First-principles data

DFT (r2SCAN) predicts that Hg4Se3Te (space group R3m) has a density of 7.786 g/cm³, a mean distance to the nearest neighbour of 2.697 Å, a lattice constant a of 4.448 Å, a lattice constant c of 43.57 Å and a mean distance from the Hg site to its 4 nearest neighbours of 2.725 Å. DFT (r2SCAN) predicts that BaPb3O4 (space group Cmmm) has a density of 9.182 g/cm³, a mean distance to the nearest neighbour of 2.640 Å, a lattice constant a of 7.489 Å, a lattice constant b of 10.58 Å, a lattice constant c of 3.755 Å and a mean distance from the Pb site to its 6 nearest neighbours of 2.645 Å. DFT (PBEsol) gives NiAu6Al (space group P4/mmm) a density of 16.57 g/cm³, a mean distance to the nearest neighbour of 2.798 Å, a lattice constant a of 4.032 Å, a lattice constant c of 7.812 Å and a mean distance from the Ni site to its 12 nearest neighbours of 2.810 Å. hybrid DFT (HSE06) predicts that Hg2Mg5S4Se3 (space group R3m) has a density of 4.194 g/cm³, a mean distance to the nearest neighbour of 2.513 Å, a lattice constant a of 4.147 Å, a lattice constant c of 70.82 Å and a mean distance from the Mg site to its 4 nearest neighbours of 2.520 Å. DFT (PBEsol) predicts that Cd2MgSbBi (space group Cmc21) has a density of 7.746 g/cm³, a mean distance to the nearest neighbour of 3.034 Å, a lattice constant a of 4.669 Å, a lattice constant b of 16.71 Å, a lattice constant c of 6.372 Å and a mean distance from the Cd site to its first shell of neighbours of 3.362 Å. DFT (r2SCAN) gives Sc5Sn4 (space group C2/m) a density of 5.620 g/cm³, a mean distance to the nearest neighbour of 2.963 Å, a lattice constant a of 11.04 Å, a lattice constant b of 4.343 Å, a lattice constant c of 9.720 Å and a β of the conventional cell of 117.5 °. DFT (r2SCAN) predicts that Sc2CdGa2 (space group P4/mbm) has a density of 5.795 g/cm³ and a mean distance to the nearest neighbour of 2.689 Å. DFT (r2SCAN) predicts that Hf2Ti4AgSb (space group Pm) has a density of 8.732 g/cm³, a mean distance to the nearest neighbour of 2.676 Å, a lattice constant a of 5.285 Å, a lattice constant b of 5.267 Å, a lattice constant c of 5.316 Å and a β of the conventional cell of 90.11 °.